Calculated properties

| formula | symmetry | system | theory | theoretical Eg^dir [eV] | expt. |
|---|---|---|---|---|---|
| Sr2Bi2O5 | Pnma, #62 | - | HSEsol | 3.25 | - |
| KZn4(BO3)3 | P2/c | on the r2SCAN structure | r²SCAN0 | 5.83 | - |
| zircon (ZrSiO4) | - | based on the r2SCAN crystal structure | B3LYP | 6.99 | - |
| La2O2Te | I4/mmm, #139 | - | HSE06, corrected for spin-orbit coupling | 2.76 | - |
| 2H-MoSe2 | P63/mmc, #194 | - | SCAN | 1.52 | smallest direct gap = 1.57 eV (300 K, A exciton transition energy, exciton binding not added) |
| Ba2ZnV2O8 | P21/c, #14 | - | HSE06+D3 | 5.31 | - |
| kalininite (ZnCr2S4) | - | - | r²SCANh | 1.79 | - |
| MgIn2S4 | Imma, #74 | based on the r2SCAN crystal structure | r²SCANh | 2.09 | - |